DFT results

- GdVxTi1−xO3 (x = 0.625) (space group Pnma, #62), randomly mixed alloy: r²SCAN+U mixing energy -10.3 meV per atom, alloy interaction parameter -0.219 eV per shared site, net spin magnetic moment per atom 1.07 μ_B/atom, mass density 7.26 g/cm³, V/V_Vegard − 1 0.1 %
- TaxMn1−xB2 (x = 0.5) (space group P6/mmm, #191), randomly mixed alloy: DFT (r2SCAN) mixing energy 10.3 meV per atom, alloy interaction parameter 0.124 eV per shared site, mass density 8.81 g/cm³, V/V_Vegard − 1 3.4 %
- TiAl1−xGax (x = 0.25) (space group P4/mmm, #123), randomly mixed alloy: DFT (r2SCAN) mixing energy -0.4 meV per atom, alloy interaction parameter -0.004 eV per shared site, net spin magnetic moment per atom 0.00 μ_B/atom, mass density 4.46 g/cm³, V/V_Vegard − 1 -0.1 %
- PtxNi1−xTe2 (x = 0.75) (space group P-3m1, #164), randomly mixed alloy: r²SCAN+rVV10 mixing energy 5.4 meV per atom, alloy interaction parameter 0.086 eV per shared site, mass density 9.41 g/cm³, V/V_Vegard − 1 0.4 %
- InAs0.756Sb0.244 (space group F-43m), random alloy: r²SCAN+rVV10 mixing energy 13.0 meV per atom, alloy interaction parameter 0.140 eV per shared site, mass density 5.64 g/cm³, V/V_Vegard − 1 -0.1 %
- (SbxCr1−x)2S3 (x = 0.875) (space group P1, #1), randomly mixed alloy: r²SCAN+rVV10 (remark: The cell didn't keep the structure that is given, since its atoms moved up to 1.2 Å from their sites, so its values are those of a distorted form) mixing energy 33.7 meV per atom, alloy interaction parameter 0.771 eV per shared site, net spin magnetic moment per atom 0.15 μ_B/atom, mass density 4.36 g/cm³, V/V_Vegard − 1 2.2 %
- CuAl(Te1−xSx)2 (x = 0.75) (space group I-42d, #122), randomly mixed alloy: r²SCAN+rVV10 mixing energy 45.4 meV per atom, alloy interaction parameter 0.484 eV per shared site, mass density 4.17 g/cm³, V/V_Vegard − 1 -0.2 %
- (BixSb1−x)2S3 (x = 0.104) (space group Pnma, #62), randomly mixed alloy: r²SCAN+rVV10 mixing energy 0.5 meV per atom, alloy interaction parameter 0.014 eV per shared site, mass density 4.80 g/cm³, V/V_Vegard − 1 0.0 %